Computed values

trigonal RbK₂TbV₂O₈ (P3̄m1, No. 164) by r²SCAN → density 3.92 g/cm³, energy above competing phases -3 meV/atom
LiAgO (I4/mmm) by r²SCAN → density 5.49 g/cm³, energy above competing phases -6 meV/atom, cohesive energy 3.55 eV/atom